Simulation summary

Crystal  System  Functional  Remark  Result
pristine Al(111)  Si atom (bonded to 3 H and N) of intact adsorbed SiH3(NMe2), coverage 0.91 per nm²  r2SCAN+rVV10  -  shortest Si-H bond distance 1.48 angstrom; distance from Si to its farthest bonded H neighbor 1.49 angstrom; d(Si–N) 1.80 angstrom; Δz above the uppermost heavy atom of the adsorbate-free surface 3.4 angstrom
W(110) with one threefold-site O atom per two top-layer W atoms (2×1 periodicity)  Si atom (in SiH3; bonded to 3 H, and to 3 W of the surface) of the adsorbed product of the step SiH3(NiPr2) → SiH3* + NiPr2*, coverage 0.88 per nm²  r2SCAN+rVV10  the product may have lower forms  shortest Si-H bond distance 1.49 angstrom; distance from Si to its farthest bonded H neighbor 1.64 angstrom; shortest Si–W_surf bond distance 2.61 angstrom; length of the longest bond from silicon to surface tungsten 3.08 angstrom; Δz above the uppermost heavy atom of the adsorbate-free surface 1.0 angstrom
AlN(10-10), with one OH on each top Al and one H on each top N  Si atom (in SiH3; bonded to 3 H, and to O of the surface) of the adsorbed product of the step O-H* + SiH3(NiPr2) → O-SiH3* + HNiPr2, coverage 1.08 per nm²  r2SCAN+rVV10  the surface is metastable, as it has a lower form; the product may have lower forms  shortest Si-H bond distance 1.48 angstrom; distance from Si to its farthest bonded H neighbor 1.49 angstrom; d(Si–O_surf) 1.62 angstrom; Δz above the uppermost heavy atom of the adsorbate-free surface 1.5 angstrom
bare monoclinic-phase ZrO<sub>2</sub> (-111) substrate  Si atom (bonded to 2 H and 2 Cl, and to O of the surface) of intact adsorbed SiH2Cl2, coverage 0.75 per nm²  r2SCAN+rVV10  at best metastable, as a reacted form is lower  shortest Si-H bond distance 1.47 angstrom; distance from Si to its farthest bonded H neighbor 1.65 angstrom; shortest Si-Cl bond distance 2.18 angstrom; distance from Si to its farthest bonded Cl neighbor 2.20 angstrom; d(Si–O_surf) 1.64 angstrom; Δz above the uppermost heavy atom of the adsorbate-free surface 1.5 angstrom